Calculations on an In atom (bonded to 3 C, and to O of the surface) of intact adsorbed InEt3 on amorphous InGaZnO4 with 6.9 OH per nm² (coverage 0.86 per nm²) with HSE06 ΔSCF on r2SCAN+rVV10 geometries (remark: its lab check passed, but had no case like this; one small patch, and a learned potential made the glass; the surface is metastable, as it has a lower form) yield a core-level In 3d5/2 binding-energy shift (relative to the substrate's own line) of -0.65 eV.
Calculations on an In atom (in C2H6InO3; bonded to 2 C, and to O of the surface) of the adsorbed product of the step O-InMe2* + O3 → O-InMe(CH2-OOOH)* (earlier: InMe3 binds at O-H and loses Me as CH4) on α-cristobalite SiO₂(101) surface with 4.9 single silanol groups per nm² (coverage 0.61 per nm²) with PBEsol ΔSCF on r2SCAN+rVV10 geometries (remark: not checked against measurements; the product may have lower forms) yield a core-level In 3d5/2 binding-energy shift (relative to In bonded to 3 C in gaseous InMe3) of 0.19 eV.
Calculations on a surface In atom (bonded to 6 O; 1.1 Å below the surface's top heavy atom; one of 3 alike) of adsorbate-free In₂O₃(111) in the bixbyite structure with HSE06 ΔSCF on r2SCAN+rVV10 geometries yield a core-level In 3d5/2 binding-energy shift (relative to the substrate's own line) of -0.20 eV.
Calculations on a surface In atom (bonded to 3 P, and to C of the adsorbate; 0.1 Å below the adsorbate-free surface's top heavy atom) beside reacted GaMe3 (split into C2H6Ga (on P) and CH3 (on In)) on bare InP(110) (coverage 0.68 per nm²) with HSE06 ΔSCF on r2SCAN+rVV10 geometries (remark: its lab check passed, but had no case like this; other products may be lower) yield a core-level In 3d5/2 binding-energy shift (relative to the substrate's own line) of -0.40 eV.